When B-V2O5 (space group C2/c) is calculated with r²SCAN, the electron DOS mass is 3.60 mₑ, the lightest principal electron mass is 0.64 mₑ, the heaviest principal electron mass is 11.09 mₑ, the vertical energy gap from the conduction band edge to the next band up is 0.41 eV, the hole density-of-states effective mass is 3.45 mₑ and the m_h* along the lightest direction is 1.72 mₑ.